Calculated properties

formula & system & theory & remark & wave number (harmonic) [cm^-1] \\
\hline
a-SiO$_{2}$ with 4.1 surface OH sites per nm² & band of the symmetric Si-Cl stretch of Cl bonded to Si (mixed with the skeletal bend at Si bonded to C, two Cl and O; one mode per cell) at the reacting site before the step O-H* + O-Si(nPr)Cl2* → (O)2Si(nPr)Cl* + HCl (earlier: Si(nPr)Cl3 binds at O-H and loses Cl as HCl), 1.5 nm² supercell & GGA-PBEsol & such values missed their lab check in r2SCAN+rVV10; one small patch, and a learned potential made the glass; less sure, as it couples to atoms that were held & 497 \\